DFT results

Q: What does PBEsol give for a neutral Ga-site vacancy (site 2 of 3) in Ga3 Ge1 Sr4 [Pmm2] (32-atom supercell, referenced to the pure elements)?
A: The formation energy E_f is 1.3 eV.

Task: estimate the HSE06 result for a neutral Ti-site vacancy (site 2 of 2) in Al2 Ga1 Ni1 Rh2 Ti3 [Amm2] (27-atom supercell, referenced to the pure elements) (remark: doubtful: it includes the strain energy of another functional's geometry).
Answer: formation energy E_f 3.6 eV